According to PET-OMAD, Reuss's bound at 300 K, on a structure that the potential relaxed and DFT didn't, CaAuHg in P$\bar{6}$2m, No. 189 has a Reuss bulk modulus at 300 K from a machine-learning interatomic potential of 42.7 GPa. According to a learned potential, Reuss's bound at 300 K, on a structure that the potential relaxed and DFT didn't, NiGa5 in I4/mcm has a Reuss bulk modulus at 300 K from a machine-learning interatomic potential of 77.8 GPa. At the a learned potential, Reuss's bound at 300 K, on a structure that the potential relaxed and DFT didn't level, MoAl$_{11}$ in P$\bar{3}$1m, No. 162 shows a Reuss bulk modulus at 300 K from a machine-learning interatomic potential of 91.1 GPa. At the a learned potential, Reuss's bound at 300 K, on a structure that the potential relaxed and DFT didn't level, NiAs-type VP in P6$_3$/mmc, No. 194 shows a Reuss bulk modulus at 300 K from a machine-learning interatomic potential of 152.3 GPa. At the PET-OMAD, Reuss's bound at 300 K (on a structure that the potential relaxed and DFT didn't) level, SrPtP2 in Cmcm shows a Reuss bulk modulus at 300 K from a machine-learning interatomic potential of 39 GPa. At the a learned potential, Reuss's bound at 300 K, on a structure that the potential relaxed and DFT didn't level, BaRh$_4$Sb$_{12}$ in Im$\bar{3}$, No. 204 shows a Reuss bulk modulus at 300 K from a machine-learning interatomic potential of 94.1 GPa. At the PET-OMAD, Reuss's bound at 300 K (on a structure that the potential relaxed and DFT didn't) level, ScPO$_4$ in Cmcm, No. 63 shows a Reuss bulk modulus at 300 K from a machine-learning interatomic potential of 60 GPa. According to a learned potential, Reuss's bound at 300 K, on a structure that the potential relaxed and DFT didn't, Li$_4$PdHg$_2$Cd in I4/mmm, No. 139 has a Reuss bulk modulus at 300 K from a machine-learning interatomic potential of 38 GPa.